At the HSE06 hybrid DFT level, the Ga-Sc pair (Ga<sub>Hf</sub>–Sc<sub>Hf</sub>) in HfZrO<sub>4</sub> (HZO) (space group Pc) (polar orthorhombic phase, Hf and Zr in alternate (001) planes, charge -1, spin 1/2, about C1 symmetry, nucleus: O with 1 Hf at 2.03 Å, 1 Ga at 2.06 Å and 1 Zr at 2.15 Å, 2.52 Å from the atom with the most spin) (remark: this charge is never the stable one) shows an integrated p spin density inside the atomic PAW sphere of 0.078 electrons.
According to rev-vdW-DF2, the band of the C-C stretch of CH3 bonded to C (the 3rd highest in wavenumber of 4 such; one mode per cell) at the reacting site after the step SiH3(NiPr2) → SiH3* + NiPr2* on pristine Ru(0001) slab (supercell cross-section 1.0 nm²) (remark: the product may have lower forms) has an average bond length for the stretching mode of 1.534 Å.
At the r2SCAN meta-GGA level, vacancy-mediated migration of Zn in NbC (niobium carbide) (space group Fm-3m) (C sublattice, paired with V_C, rich limits at the elemental references or the onset of spontaneous vacancy formation, other compounds not considered) (remark: this method missed its lab check; diffusion in real samples may be far faster) shows a diffusion activation energy at the equilibrium vacancy concentration under Nb-rich conditions of 2.64 eV and a diffusion activation energy at the equilibrium vacancy concentration under C-rich conditions of 2.70 eV.
According to PBEsol ΔSCF on r²SCAN+rVV10 geometries, a surface O atom (bonded to 4 La; 3.4 Å below the adsorbate-free surface's top heavy atom) beside reacted SiCl4 (split into Cl3Si (on O) and Cl (on La)) on hydroxylated hexagonal La<sub>2</sub>O<sub>3</sub>(0001) with a surface OH concentration of 10.0 × 10¹⁴ cm⁻² (at a coverage of 0.83/nm²) (remark: its lab check passed, but had no case like this; one of several forms of this termination; the surface is metastable, as it has a lower form; other products may be lower; a little less sure, as it converged slowly) has an O 1s BE (vs. E<sub>vac</sub> of the adsorbate-free surface, one-point calibration to experiment) of 531.86 eV.
According to LC-ωPBE-D3(BJ)/SMD//B3LYP-D4, aqueous H<sub>2</sub>O<sub>2</sub> oxidation of Si–H in Si(SiH<sub>3</sub>)<sub>2</sub>F-H with HCl present, a cluster model of Si (3 more explicit waters, c(etchant) = 1 mol/L, etchant preassembled, oxidation in multiple steps) (remark: this method missed its lab check; the change with temperature is unreliable) has a per-bond log10 TST rate (rate in s⁻¹) for 1 M preassociated etchant at T = 80 °C of -8.2.
According to DD-PBE0 on HSE06 geometries, Sn on Hf's site next to interstitial O in monoclinic HfO2 (space group P21/c) (charge +1, spin 1/2, about C1 symmetry, nucleus: O with 1 O at 1.37 Å and 2 Hf at 2.16 to 2.55 Å, part of the defect and with the most spin) (remark: the sign means little, as η is near 1) has a C<sub>Q</sub>(¹⁷O) of 14.2 MHz.
At the PW6B95-D3(BJ)//ωB97X-D3(BJ) level, Mo(C<sub>6</sub>H<sub>6</sub>)(CO)<sub>2</sub> + SiH<sub>2</sub>Cl<sub>2</sub> → Mo(SiH<sub>2</sub>Cl)(C<sub>6</sub>H<sub>6</sub>)Cl(CO)<sub>2</sub> (gas phase, oxidative addition) (remark: the same calculation in ωB97M-V missed its lab check on transition metals' reaction enthalpies; the path may end in a higher isomer of the product) shows an enthalpy change of the reaction at 298 K of -105.3 kJ/mol.
According to PBEsol on HSE06 geometries, the Hf-Mg pair (Hf<sub>Al</sub>–Mg<sub>Al</sub>) in theta-alumina (charge -1, spin 1/2, on the Al site with 6 O at a mean 1.93 Å and the Al site with 6 O at a mean 1.93 Å, about C1 symmetry, nucleus: Al with 6 O at 1.82 to 1.94 Å, 3.04 Å from the atom with the most spin) has a spin-up minus spin-down electron count in the atom's Voronoi cell of 0.013 electrons.
According to r²SCAN+rVV10, a gain peak (mostly the symmetric C-H stretch of CH3 bonded to Al) in the infrared difference spectrum (after less before, reacting groups only, field normal to the surface, 20 cm-1 line width) of the step AlHMe2 → AlMe2* + H* on pristine Mo(110) slab (supercell cross-section 1.1 nm²) (remark: such values missed their lab check in r2SCAN+rVV10; the product may have lower forms) has an ω<sub>harm</sub> of 2998 cm⁻¹.
At the r2SCAN meta-GGA level, the Ge-Mg pair (Ge<sub>Ga</sub>–Mg<sub>Ga</sub>) in beta-gallium oxide (space group C2/m) (net charge 0, at one Ga lattice position having 4 O atoms 1.84 to 1.87 Å away and another having 6 O atoms 1.94 to 2.07 Å away) (remark: such values missed their lab check, which had only other elements) shows an initial-state Ga 2p core-level binding-energy shift relative to the perfect crystal, averaged over 2 atoms 2.7 Å from the defect center of 0.01 eV, a Ga 2p E<sub>B</sub>(defective) − E<sub>B</sub>(pristine) in the initial-state picture for an atom 4.0 Å from the defect centre of -0.25 eV, a Ga 2p E<sub>B</sub>(defective) − E<sub>B</sub>(pristine) in the initial-state picture for an atom 4.1 Å from the defect centre of 0.26 eV and a Ga 2p E<sub>B</sub>(defective) − E<sub>B</sub>(pristine) in the initial-state picture for an atom 4.5 Å from the defect centre of -0.18 eV.
According to r2SCAN meta-GGA, a Ga atom (bonded to 4 O; 3.50 Å from the defect) at an O vacancy (charge 0; the missing O was bonded to 2 Ga and 2 Zn; nearest metals Ga at 1.6 Å, Ga at 1.8 Å, Zn at 2.5 Å, Zn at 2.6 Å and Zn at 2.8 Å) in amorphous Ga-Zn-O with Ga:Zn = 2:1 (remark: such values missed their lab check; a learned potential made the glass) has a gallium-71 quadrupolar coupling C_Q of 14.9 MHz and an electric-field-gradient (EFG) asymmetry η of 0.43.
According to r2SCAN meta-GGA, Ga on Si's site next to N on O's site in α-quartz SiO2 (space group P3221) (in its lowest form at each charge) (remark: the supercell may bias an open shell's anisotropy; not checked against measurements) has a dΔE_f/dε for (001) in-plane biaxial strain (positive in tension), q = -1, ε<sub>F</sub> = 0 at the VBM of -61 meV/%, a minimum ∂E<sub>form</sub>/∂ε over orientations, uniaxial tension along [100] with lateral relaxation, charge state -1, Fermi level at E<sub>v</sub> of -45 meV/% and a max ∂E<sub>form</sub>/∂ε for [100] uniaxial stress, tension positive, maximum taken over orientations, charge state q = -1, ε<sub>F</sub> = VBM of -6 meV/%.